First-principles data

According to DFT-HSE06, an O vacancy with added N near the interface of amorphous SiO2 on amorphous InGaZnO4 (2.2 Å into the amorphous InGaZnO4 from interface 2) (remark: one site in one model; shallow levels aren't counted; the passivant doesn't stay bonded at the defect; includes a wider rearrangement of the stack; a more oxidized form may be more stable) has a stable charge with the Fermi level at the VBM of amorphous InGaZnO4 of 5 e and a stable charge with the Fermi level at the CBM of amorphous InGaZnO4 of -1 e.
According to TASK, an O vacancy with added N near the interface of amorphous Al2O3 on amorphous InGaZnO4 (2.0 Å into the amorphous Al2O3 from interface 2) (remark: one site in one model; shallow levels aren't counted; the passivant doesn't stay bonded at the defect; includes a wider rearrangement of the stack; a more oxidized form may be more stable; a charge that is stable in HSE06 wasn't tried in r2SCAN; its depth differs with its charge) has a stable charge with the Fermi level at the VBM of amorphous InGaZnO4 of 5 e.